Simulation summary

We ran r²SCAN on KPaTiO5 (space group C2/c) and found that its K 3p orbital occupancy per atom is 6.0, its normalized first moment of the occupied K 3p projected density of states about the VBM is -11.08 eV, its Pa 6d orbital occupancy per atom is 1.6, its normalized first moment of the occupied Pa 6d projected density of states about the VBM is -2.77 eV, its Pa 5f orbital occupancy per atom is 1.5 and its normalized first moment of the occupied Pa 5f projected density of states about the VBM is -1.60 eV.

We ran r²SCAN on AcCFN₂ (space group P2₁/m, No. 11) and found that its N 2p orbital occupancy per atom is 3.8, its normalized first moment of the occupied N 2p projected density of states about the VBM is -2.92 eV, its F 2p orbital occupancy per atom is 5.4 and its normalized first moment of the occupied F 2p projected density of states about the VBM is -4.21 eV.

We ran r²SCAN+rVV10 on C₂₀H₁₄CuO₁₀ (space group P-1, No. 2) and found that its O 2p orbital occupancy per atom is 4.6 and its normalized first moment of the occupied O 2p projected density of states about the VBM is -4.54 eV.

We ran r²SCAN on HfLi₄Pa₃Se₈ (space group R-3m, No. 166) and found that its Pa 6d orbital occupancy per atom is 2.6, its Pa 5f orbital occupancy per atom is 1.8, its centroid of the occupied Pa 5f PDOS (E_F = 0) is -1.00 eV, its Hf 5d orbital occupancy per atom is 2.8, its Se 4p orbital occupancy per atom is 4.6 and its centroid of the occupied Se 4p PDOS (E_F = 0) is -4.04 eV.